Computed values

With rVV10, we obtain for Ti3S2Se4 [P-3m1] (lattice fixed to that of Ge3S2Se4) an electronic DOS in a window of about ±0.2 eV centered on the Fermi energy of 0.335 states/eV per atom.
Calculations on InAl4PAs4 [R3m] (-0.75% uniaxial strain along [0001]) with r2SCAN yield an ε(0) of 10.8.